DFT results

ScAl (space group Pm-3m), Nb migration by the vacancy mechanism, on Al's site, paired with a vacancy of Al by PBEsol on r2SCAN geometries (remark: not checked against measurements) -> solute-vacancy binding energy (positive if they attract) -0.15 eV
perovskite BaTiO3 with 4 K for Ba and 4 Nb for Ti in 8 formula units, one quasi-random cell, stress-free, space group Cc, pseudocubic axes a ≤ b ≤ c, single domain at 0 K and fixed strain by LDA (remark: the same calculation in r2SCAN+rVV10 missed its lab check; the field probably drives it into or near another form; the cell is polar, so this may be a frozen ferroelectric's response) -> permittivity between fields of ±1 MV/cm (along c) 129, polarization induced by 1 MV/cm (along c, in the stiffer sense) 6.59 μC/cm², energy density stored at 1 MV/cm (along c, in the stiffer sense) 2.99 J/cm³, polarization induced by 1 MV/cm (along c, in the softer sense) 16.02 μC/cm², energy density stored at 1 MV/cm (along c, in the softer sense) 7.93 J/cm³
pristine Co(0001), Cl atom (in Cl3OW; bonded to W, and to Co of the surface) of reacted WOCl4 (split into Cl3OW (on Co) and Cl (on Co)), adsorbed at a surface density of 1.19 × 10¹⁴ per cm² by r2SCAN on r2SCAN+rVV10 geometries (remark: other products may be lower) -> Bader charge of Cl (ground state) -0.53 e, Bader charge of Cl (with the core hole, counting its charge) -0.02 e, adsorbate's gain of Bader electrons with the core hole (which overstates the charge transfer) 0.70
nitrogen incorporated in place of oxygen in an amorphous Ga-Zn-O network (Ga-to-Zn ratio of 1 to 2), mean of the values at the individual sites by DD-PBE0 (remark: a learned potential made the glass; not checked against measurements, and a related check on crystals missed; a single hole may be bound too weakly) -> transition level below conduction band (+1/0) 1.92 eV, transition level below conduction band (0/-1) 1.62 eV, transition level above valence band (+1/0) 2.06 eV, transition level above valence band (0/-1) 2.37 eV
HfB2 (space group #191), interstitial H (H_i) diffusion by RPBE on rescaled r2SCAN geometries (remark: not checked against measurements) -> migration barrier for diffusion in three dimensions (without zero-point energy) 1.23 eV, migration barrier for diffusion in three dimensions (with zero-point energy from r2SCAN) 1.21 eV
amorphous In-Ga-Zn-O (In:Ga:Zn = 3:1:1), In atom (bonded to 6 O; 3.26 Å from the defect) at interstitial H (charge -1; as a hydroxyl; nearest metals In at 2.7 Å, In at 2.7 Å, In at 2.7 Å, In at 2.8 Å and Ga at 3.1 Å) by r2SCAN (remark: not checked against measurements; a learned potential made the glass; metals trap two of the electrons, and in HSE06 such forms are almost never as stable as charge +1; includes a lasting rearrangement of the glass; without the cell's charged background, about 0.2 eV higher per unit of positive charge; with the core hole its sign may differ) -> initial-state In 1s binding-energy shift (relative to its element's mean in the defect-free film) -0.22 eV, initial-state In 1s binding-energy shift (relative to the same atom without the defect) -0.46 eV
interstitial H in non-crystalline Ga-Zn oxide of metal ratio Ga:Zn = 1:1, simulation cell of 162 atoms, sample ID 4 by HISS + transition-state theory with r2SCAN prefactors (remark: a learned potential made the glass; the activation energy is too high, to judge by measurements) -> activation energy of the defect's diffusivity (charge +1, 100 to 400 °C) 1.33 eV, log10 of the diffusivity's Arrhenius prefactor in cm²/s (charge +1, 100 to 400 °C) -1.4
a-InGaO (In:Ga = 1:5), Ga atom (bonded to 5 O; 2.81 Å from the defect) at an O vacancy holding one H (charge -1; as H on metal; the missing O was bonded to 4 Ga; nearest metals Ga at 1.4 Å, Ga at 1.8 Å, Ga at 2.3 Å, Ga at 2.5 Å and Ga at 3.3 Å) by r2SCAN (remark: not checked against measurements; a learned potential made the glass; it may ionize in a larger cell; metals trap two of the electrons, and in HSE06 such forms are almost never as stable as charge +1; without the cell's charged background, about 0.2 eV higher per unit of positive charge; with the core hole its sign may differ) -> initial-state Ga 1s binding-energy shift (relative to its element's mean in the defect-free film) -0.09 eV, initial-state Ga 1s binding-energy shift (relative to the same atom without the defect) 0.04 eV
wurtzite GaN (space group P63mc), Li on Ga's site next to interstitial F, charge -2, spin 1/2, about Cs symmetry, nucleus: Ga with 4 N at 1.93 to 1.98 Å, 1.93 Å from the atom with the most spin, mean of 2 alike by HSE06 (remark: the isotropic part lacks core polarization) -> principal ⁶⁹Ga hyperfine value (smallest in size) -76.4 MHz, principal ⁶⁹Ga hyperfine value (middle in size) -77.8 MHz, principal ⁶⁹Ga hyperfine value (largest in size) -82.4 MHz
zinc-blende InP (space group F-43m), B on P's site, neutral, 2 unpaired electrons by PBEsol (remark: rough, as its electronic state depends on the k-points; sensitive to a small gap between the defect's levels) -> stretching force constant between B and In (the 3 nearest In) 5.5 eV/Å², stretching force constant between B and In (the 4th nearest In) 5.8 eV/Å²
Si(110), with one H on each top Si atom, then modified (added H: 9.6 per nm²), recoil ejection of H from the surface, kick along the outward normal to the H atom, which has 1 H-Si bond to the surface and is outermost, 1.25 nm² cell at 0 K, one trajectory after a recoil of 3.933 eV by r2SCAN molecular dynamics -> kinetic energy of the H along the normal (at 2.07 fs) 2.78 eV, kinetic energy of the H along the normal (at 4.78 fs) 1.28 eV, kinetic energy of the H along the normal (at 8.86 fs) 0.56 eV, kinetic energy of the H along the normal (at 14.74 fs) 0.27 eV
a-InGaO (In:Ga = 2:1), In atom (bonded to 7 O; 3.68 Å from the defect) at an O vacancy holding two H (charge 0; as two H on metals; the missing O was bonded to 1 In and 2 Ga; nearest metals Ga at 1.9 Å, Ga at 2.0 Å, In at 2.5 Å, In at 3.1 Å and In at 3.3 Å) by HSE06 on r2SCAN geometries (remark: such values missed their lab check, which had only other elements; a learned potential made the glass) -> quadrupole coupling C_Q of ¹¹⁵In 173 MHz
(0001) surface of β-Si3N4 with OH and NH coverages of 6.0 and 6.0 nm⁻², N atom (in C11H24HfN3; bonded to H, 2 C and Hf) of reacted HfCp(NMe2)3 (turned into C11H24HfN3 (with H from the slab, on O)), adsorbed at a surface density of 0.67 × 10¹⁴ per cm² by r2SCAN ΔSCF on r2SCAN+rVV10 geometries (remark: its lab check passed, but had no case like this; the surface is metastable, as it has a lower form; other products may be lower) -> core-level N 1s binding energy (from the vacuum level of the adsorbate-free surface, calibrated to one measured line) 405.36 eV, core-level N 1s binding-energy shift (relative to the substrate's own line) 2.54 eV, initial-state part of the N 1s shift (relative to the substrate's own line) 1.70 eV, final-state (screening) part of the N 1s shift (relative to the substrate's own line) 0.84 eV
amorphous In-Ga-Zn-O (In:Ga:Zn = 2:1:2), O atom (bonded to 1 Ga and 3 Zn at 1.86 to 2.02 Å), undefected host, quenched structure no. 6 by LAK on r2SCAN geometries (remark: such values missed their lab check; a learned potential made the glass) -> quadrupole coupling C_Q of ¹⁷O 1.20 MHz
alpha-Al2O3, Zn-H pair (Zn_Al–H_i), charge +1, spin 1/2, about C1 symmetry, nucleus: Al with 6 O at 1.82 to 1.98 Å, 1.89 Å from the atom with the most spin by DD-PBE0 on HSE06 geometries -> quadrupole coupling eQVzz/h of ²⁷Al -2.66 MHz, net spin on the atom (in its Voronoi cell) -0.009 electrons
ferroelectric orthorhombic HfO2, La on the Hf site, spin magnetic moments of 2 and 1 μB in charge states +1 and 0, respectively, metastable in charge state 0 by HSE06 (remark: the same atoms are lower as another defect; such values missed their lab check) -> effective phonon energy (charge +1, along the +1/0 configuration coordinate) 28 meV, relaxation energy (charge 0, from the geometry of charge +1) 1.39 eV, Huang Rhys factor (charge 0, from the geometry of charge +1) 39, effective phonon energy (charge 0, along the +1/0 configuration coordinate) 31 meV
breaking of the Ge-Si bond in a cluster model of SiGe, GeH(OH)2-SiH3, on reaction with NH2O⁻ in the aqueous phase, 3 extra explicit H2O, [etchant] = 1 M, associative pathway by ωB97M-V/SMD//B3LYP-D4 (remark: this method missed its lab check; the change with temperature is unreliable; ωB97M-V's barriers for Ge and SiGe are far above those from measured etch rates) -> Gibbs energy barrier at 80 °C (largest rise from the reactants or any minimum reached first) 94.7 kJ/mol, log10 of the Eyring rate per bond in s⁻¹ (80 °C, 1 mol/L of etchant) -1.1
amorphous In-Ga-Zn-O (In:Ga:Zn = 1:3:6), O atom (neighbours Ga at 1.90 Å (which has 4 O), Zn at 1.97 Å (4 O), Zn at 1.98 Å (4 O), Zn at 2.06 Å (3 O); 2.71 Å from the defect) at an O vacancy holding one H (charge +1; as H on metal; the missing O was bonded to 4 Zn; nearest metals Zn at 2.0 Å, Zn at 2.0 Å, Zn at 2.9 Å, Zn at 2.9 Å and Zn at 3.3 Å) by HSE06 ΔSCF on r2SCAN geometries (remark: not checked against measurements; a learned potential made the glass; without the cell's charged background, about 0.2 eV higher per unit of positive charge) -> core-level O 1s binding-energy shift (relative to its element's mean in the defect-free film) 0.64 eV
an extra B atom in amorphous Ti35Si22N43, in one cell, at the highest saddle of the easiest endless path, with nearby atoms N 1.90, Si 1.96, Ti 2.03, Si 2.09, Ti 2.16, Ti 2.24 Å away, without zero-point energy by r2SCAN (remark: not checked against measurements; a most stable site has a host atom moved to another place, and a lower one may have been missed; for H in metallic glasses such barriers are mostly above the measured ones; a learned potential made the glass) -> activation energy of diffusion 2.51 eV
amorphous In2O3, O atom (bonded to 4 In at 2.09 to 2.23 Å), defect-free, quenched sample 7 by r2SCAN with semicore states (remark: such values missed their lab check; a learned potential made the glass) -> quadrupole coupling C_Q of ¹⁷O -2.48 MHz
amorphous In-Ga-Zn-O (In:Ga:Zn = 10:1:1), O atom (of a hydroxyl; neighbours Zn at 2.05 Å (which has 5 O), In at 2.26 Å (6 O), In at 2.27 Å (6 O); H at 0.968 Å; 0.97 Å from the defect) at interstitial H (charge +1; as a hydroxyl; nearest metals Zn at 2.5 Å, In at 2.7 Å, In at 2.8 Å, In at 2.8 Å and In at 3.4 Å) by HSE06 on r2SCAN geometries (remark: such values missed their lab check; a learned potential made the glass) -> quadrupole coupling C_Q of ¹⁷O -6.71 MHz, field-gradient asymmetry η 0.24
Al3Hf (space group #139), D0₂₂ phase by r2SCAN (remark: not checked against measurements) -> bulk ballistic conductance per area at 300 K (along [1-1-1]) 0.485 ×10¹⁵ S/m²
InGaZnO4 (space group #10), N-Sn pair (N_O–Sn_In), cation-ordered cell, In site with 6 O neighbours (mean In–O 2.19 Å), O site with 1 Ga + 3 In neighbours (mean 2.15 Å), total moment 1 μB at q = +3 and 2 μB at q = +2, metastable configuration at q = +2 by r2SCAN (remark: it has rearranged away from the named sites; one charge is never the lowest (negative U); the pair isn't bound at some charges; from an extrapolated curve; such values missed their lab check) -> relaxation energy (charge +2, from the geometry of charge +3) 1.00 eV
MoO2I2* dissociation to MoO2I* + I* on Al/Mo(110) with 14.3 Al atoms/nm², 1.12 nm² surface supercell by harmonic transition-state theory on rev-vdW-DF2 (remark: this method missed its lab check on clean surfaces' barriers; it may split as it lands; may be too fast, as any rise to the separated fragments isn't counted) -> log10 of the forward rate constant in s⁻¹ (200 °C) 7.8, log10 of the forward rate constant in s⁻¹ (300 °C) 8.5, log10 of the forward rate constant in s⁻¹ (400 °C) 9.0